Calculated properties

Within DFT (PBE), trigonal CrGeTe2 (P-3m1) is found to have a cell length a of 4.161 Å, a length of lattice vector c of 6.795 Å, a crystal density of 6.189 g/cc, a mean NN distance of 2.900 Å and a minimum interatomic distance of 2.855 Å. a (001)-oriented B1 lithium chloride surface (film 10.1 angstroms in thickness) was studied in revTPSS, where its IP equals 7.1 eV. A sheet of Zr2WTiSe8 (C2/m) (2 layers) was studied in rev-vdW-DF2, where its work function equals 5.3 eV. The (11-20) surface of Cd2SeTe (P3m1) (4.5 Å film) was studied in HSE06 hybrid DFT, where its IP equals 6.3 eV. A free-standing 2D crystal of orthorhombic stannous selenide (Pnma) (2-layer) was studied in rev-vdW-DF2, where its cleaving energy equals 0.5 J m-2. Within r2SCAN meta-GGA, cubic SiGe3C4 (P-43m) is found to have a cell length a of 4.516 Å. Within PBE+D3(BJ), I on the Se site (I_Se) (site 2 of 3) in trigonal WMoSSe3 (P3m1) (site fraction 1/12) is found to have a substitution energy E_sub of 1.8 eV. aluminium nitride (AlN) (-0.5% biaxial strain in the (0001) plane) was studied in HSE06@PBE, where its theoretical largest gap near E_F equals 5.651 eV and its theoretical occupied-unoccupied gap equals 5.651 eV. In experiments on unstrained AlN (wurtzite, P63mc), the band gap is 6.2 eV (300 K, direct). Within DFT (PBEsol), hexagonal Y2Sc2Si3 (P-6m2) is found to have a near-Fermi-level density of states (DOS, window half-width ≈ 0.4 eV) of 0.551 states/eV per atom. A neutral Ge-on-Si antisite (Ge_Si) (next to 3 Ge, 6 Si and 5 Ti) in orthorhombic Ti2GeSi3 (C222) (simulation box of 24 atoms) was studied in DFT (PBEsol), where its average outward movement of the atoms coordinating the defect site equals 0.014 Å and its displacement d_max of the most displaced host atom equals 0.042 Å. Within r2SCAN meta-GGA, a neutral native Y interstitial (Y_i) in half-Heusler YNiBi (F-43m) (simulation box of 24 atoms) (remark: doubtful) is found to have a total spin moment per cell of 0.497 μ_B and a maximum local spin moment of 0.043 μ_B. Within r2SCAN meta-GGA, Cd4S2SeTe (Pm) is found to have a theoretical electronic band gap of 0.7 eV. monoclinic Ge2BiSbTe5 (Cm) was studied in DFT (PBE), where its cell length a equals 13.84 Å, its b-axis length equals 6.046 Å, its length of lattice vector c equals 9.818 Å, its crystal density equals 6.183 g/cc, its mean NN distance equals 2.876 Å and its average bond length from Sb to its 6 closest atoms equals 3.104 Å. Within r2SCAN+D3(BJ), a free-standing 2D crystal of monoclinic Ga2SeS (Cm) (2-layer) (remark: doubtful) is found to have a CBM depth below vacuum of 3.6 eV. a (11-20)-oriented trigonal Hg2STe surface (P3m1) (film 6.6 angstroms in thickness) was studied in DFT (PBE), where its CBM depth below vacuum equals 4.2 eV. A neutral Ti-on-Ru antisite (Ti_Ru) in full-Heusler TiRu2Al (32-atom simulation cell, with respect to the elemental phases) was studied in rev-vdW-DF2 (remark: doubtful: it includes the strain energy of another functional's geometry), where its defect formation energy equals 0.6 eV. trigonal SnSi3 (P3) was studied in DFT (PBE), where its cell length a equals 7.019 Å, its length of lattice vector c equals 6.687 Å, its crystal density equals 3.544 g/cc, its mean NN distance equals 2.430 Å and its average bond length from Sn to its 4 closest atoms equals 2.645 Å. monoclinic HfMoN2O2 (C2/m) was studied in r2SCAN meta-GGA, where its theoretical electronic band gap equals 1.0 eV. A sheet of HfTiN2Cl2 (P21/m) (1 layer) was studied in PBE+D3(BJ), where its IP equals 6.3 eV. Within DFT (PBEsol), the (110) surface of Hf (Fm-3m) (4.7 Å film) is found to have a near-Fermi-level density of states (DOS, window half-width ≈ 0.2 eV) of 1.422 states/eV per atom. a (10-10)-oriented wurtzite boron nitride surface (film 4.4 angstroms in thickness) was studied in revPBE, where its CBM depth below vacuum equals 1.1 eV. Measurements on BN (cubic, F-43m) find an electron affinity of -0.3 eV. a (111)-oriented vacancy-ordered double perovskite dipotassium hexabromoplatinate surface (Fm-3m) (film 6.1 angstroms in thickness) was studied in PW91, where its CBM depth below vacuum equals 4.8 eV. Within DFT (PBE), a neutral missing Mo atom (v_Mo) in hexagonal W2MoN3 (P-6m2) (+2% biaxial (0001) strain, 24-atom supercell, elemental reference states) (remark: doubtful: it includes the strain energy of another functional's geometry) is found to have a defect formation energy of -1.5 eV. Within DFT (PBE), the (110) surface of SnGe (F-43m) (11.0 Å film, hydrogen-capped) is found to have an IP of 4.5 eV. Within DFT (PBEsol), a neutral interstitial O atom (O_i) in 6H-carborundum (C-rich environment, 48 atoms per supercell) (remark: doubtful) is found to have a defect formation energy of 0.8 eV. The (001) surface of RuCu2 (I4/mmm) (11.6 Å film) was studied in DFT (PBE), where its work function equals 4.7 eV. In4TeSSe2 (Cm) was studied in PET-MAD-S 1.6+D3(BJ) (machine-learned potential), where its Hill-averaged shear modulus G_H equals 14.89 GPa, its VRH Young's modulus equals 37.98 GPa, its maximum zone-centre phonon frequency ω_max of the modelled cell equals 273.4 1/cm and its excess enthalpy over a mechanical mixture of Cm In2TeSe and Cm In2SSe equals 11.27 meV per atom. Within DFT (PBE), a (001)-oriented surface of monoclinic aluminium orthophosphate (AlPO4) (P2_1) (film 9.0 angstroms in thickness) is found to have a theoretical minimum vertical band gap of 3.816 eV. a (010)-oriented orthorhombic Pt2GeSi surface (Pmc2_1) (film 6.1 angstroms in thickness) was studied in DFT (PBE), where its near-Fermi-level density of states (DOS, window half-width ≈ 0.2 eV) equals 0.542 states/eV per atom. rhombohedral CsRbH2 (R-3m) was studied in DFT (PBEsol), where its cell length a equals 4.284 Å, its length of lattice vector c equals 21.16 Å, its crystal density equals 3.264 g/cc, its mean NN distance equals 3.010 Å and its minimum interatomic distance equals 2.981 Å. Within r2SCAN+rVV10, a (100)-oriented TiAl3-type TaPd3 surface (film 3.9 angstroms in thickness) (remark: doubtful: it includes the strain energy of another functional's geometry) is found to have a γ_surf of 2.5 J m-2. A (11-20)-cut slab of GaAlN2 (about 8 Å thick, with boron in place of the outermost gallium) was studied in DFT (PBEsol), where its mean NN distance equals 1.726 Å, its thickness d from the bottommost to the topmost atom equals 5.848 Å and its nearest-neighbour separation between a substitutional atom and the host film equals 1.451 Å.